Calculated properties

r2SCAN meta-GGA gives Cs5GdO4 (space group P-1) (species: Cs2O) an energy to give off solid Cs2O of 0.02 eV per formula unit of Cs₂O and a weight fraction released as Cs2O in the first step of 63.6 %.